Computed values

Task: estimate the r2SCAN+U result for Ni2 O5 Sc2 [P-1].
Answer: formation energy -2.69 eV/atom

Q: What does DFT (r2SCAN) give for As1 O5 V1 (111) [Cc] (remark: may be polar)?
A: The surface energy is 0.11 J/m2.

Q: What does r2SCAN+rVV10 give for C1 Cl6 Ho1 [P-1]?
A: The density is 3.04 g/cm³ and the energy above competing phases is 14 meV/atom.

Q: What does r2SCAN+rVV10 give for Bi3 Cl1 O2 S1 Se1 [I4mm]?
A: The formation energy is -1.04 eV/atom.

Task: estimate the DFT (r2SCAN) result for As2 In2 Te1 Zn1 [Cc].
Answer: theoretical least direct gap 0.55 eV

Q: What does DFT (r2SCAN) give for B2 Cr1 N2 W1 Zr2 [Amm2]?
A: The density is 9.02 g/cm³, the energy above competing phases is 28 meV/atom, the cohesive energy is 6.76 eV/atom and the states at Fermi level is 0.16 per eV per atom.

Task: estimate the DFT (r2SCAN) result for Mn2 Na4 O10 Rh1 Sc3 [P-3m1].
Answer: formation energy -2.52 eV/atom

Task: estimate the DFT (r2SCAN) result for Al1 B2 Ir1 Rh4 Sc2 [P4/mbm].
Answer: shear modulus 112 GPa and Young's modulus 286 GPa

Task: estimate the DFT (r2SCAN) result for Sn1 V6 Zn1 [P4/mmm].
Answer: volume 14.8 Å³/atom

Task: estimate the PBEsol+DMFT at 600 K with a fixed double counting, paramagnetic result for Co3 Ga1 Si2 Zr3 [Pnma].
Answer: paramagnet's gap by DMFT 0.0 eV, mass enhancement by DMFT 1.29, electronic heat capacity coefficient γ by DMFT, per formula unit 19.9 mJ/(mol K²), largest instantaneous local moment along one axis by DMFT 1.44 μB and paramagnet's largest lasting local moment along one axis by DMFT 0.26 μB

Task: estimate the r2SCAN+U result for Ba2 Cr1 Fe1 O5 [P6<sub>3</sub>/mmc].
Answer: largest atomic moment 3.60 μB, magnetisation 0.00 T and lead of parallel spins over the best other order -128 meV per magnetic atom

Task: estimate the r2SCAN+U result for spinel cobalt ferrite [Fd-3m].
Answer: volume 10.8 Å³/atom